First-principles data

DFT (PBEsol) run on Zn3Mg2SSe4 in R3m finished: C13 = 37.17 GPa, C33 = 107.5 GPa, C44 = 15.86 GPa, polycrystalline Poisson's ratio ν (Hill average) = 0.338, polycrystalline longitudinal sound velocity = 4.516 km s⁻¹, v_t (polycrystal) = 2.235 km s⁻¹